Simulation summary

| Compound | Symmetry | Theory | Result | measured |
|---|---|---|---|---|
| BaBS$_{3}$ | P1, no. 1 | r2SCAN | density 3.15 g/cm³; energy above competing phases 43 meV/atom; cohesive energy 4.70 eV/atom | - |
| AgZn2GaSe4 | I-42m | r²SCAN+rVV10 | density 5.53 g/cm³; energy above competing phases 9 meV/atom; cohesive energy 3.21 eV/atom | - |
| TiTeSe | P3m1, no. 156 | r²SCAN+rVV10 | density 5.68 g/cm³; energy above competing phases -8 meV/atom; cohesive energy 4.45 eV/atom; states at Fermi level 0.34 per eV per atom | TiTeSe (CdI2 type, P-3m1): density = 5.79 g/cm³ (X-ray diffraction) |
| PbSnO$_{2}$ | Pmmn, no. 59 | r²SCAN+rVV10 | density 7.14 g/cm³; energy above competing phases 364 meV/atom; cohesive energy 4.17 eV/atom | - |
| pyroxene-type BiGaO$_{3}$ | - | r²SCAN+rVV10 | density 7.90 g/cm³; energy above competing phases 16 meV/atom; cohesive energy 4.53 eV/atom | - |
| Ho$_{8}$PdCu$_{8}$Pb$_{7}$ | Fmm2, no. 42 | r2SCAN | density 10.81 g/cm³; energy above competing phases 103 meV/atom; states at Fermi level 0.41 per eV per atom | - |
| BaPd2Sb2 | I4/mmm | r²SCAN+rVV10 | density 8.02 g/cm³; energy above competing phases 12 meV/atom; cohesive energy 4.20 eV/atom; states at Fermi level 0.39 per eV per atom | - |
| Ti2ZnN | R-3m | r2SCAN | density 5.63 g/cm³; energy above competing phases 41 meV/atom; cohesive energy 5.04 eV/atom; states at Fermi level 0.61 per eV per atom | - |
| PdPtSi$_{2}$ | P2$_{1}$/m, no. 11 | r2SCAN | density 9.94 g/cm³; energy above competing phases -8 meV/atom; cohesive energy 5.39 eV/atom; states at Fermi level 0.24 per eV per atom | - |
| La$_{2}$Bi$_{2}$Ti$_{3}$O$_{12}$ | Aea2, no. 41 | r2SCAN | density 7.00 g/cm³; energy above competing phases -10 meV/atom; cohesive energy 6.19 eV/atom | - |
| HgZnSi$_{2}$As$_{4}$ | I$\bar{4}$, no. 82 | r2SCAN | density 5.69 g/cm³; energy above competing phases 26 meV/atom; cohesive energy 2.99 eV/atom | - |
| SrCoB | P4/nmm, no. 129 | r2SCAN | density 4.49 g/cm³; energy above competing phases 11 meV/atom; cohesive energy 4.46 eV/atom; states at Fermi level 0.22 per eV per atom | - |
| LiYb$_{2}$Cl$_{5}$ | C2/c, no. 15 | r²SCAN+rVV10 | density 5.18 g/cm³; energy above competing phases -1 meV/atom; cohesive energy 4.14 eV/atom | - |
| Zr$_{3}$Al$_{2}$N | P4$_{1}$32, no. 213 | r²SCANh | density 5.66 g/cm³; energy above competing phases 65 meV/atom | - |
| Ba$_{2}$LaCu$_{4}$O$_{8}$ | Cmmm, no. 65 | r2SCAN | density 6.32 g/cm³; cohesive energy 4.96 eV/atom; states at Fermi level 0.142 per eV per atom | - |
| cubic GeTe | Fm$\bar{3}$m, no. 225 | r²SCAN+rVV10 | density 6.33 g/cm³; energy above competing phases 49 meV/atom; cohesive energy 3.30 eV/atom | density = 6.16 g/cm³ (cubic, 298 K); GeTe (R3m): cohesive energy = 589 kJ/mol (heats of formation) |